crystal, symmetry, theory, result
rhombohedral Mg₂AgAu₄Sn, "R-3m, no. 166", r²SCAN, DOS at the Fermi level 0.26 per eV per atom
rhombohedral K₃In₃OsO₈, "R-3m, no. 166", r2SCAN shifted to the HSE06 gap, zero-frequency electronic refractive index 1.97; high-frequency dielectric constant ε_∞ 3.87; real refractive index (589 nm) 1.92; static electronic birefringence 0.218; Δn(589 nm) 0.398; direct-transition absorption onset at α = 1 × 10⁴ cm⁻¹ 1.86 eV
triclinic C₂₂H₂₈Cd₂Cl₂N₄O₆, "P-1, no. 2", r2SCAN+rVV10, VB1–VB2 splitting 0.06 eV
tetragonal YMg₂Ag₂, "I4/mmm, no. 139", r²SCAN, V/N 22.1 Å³/atom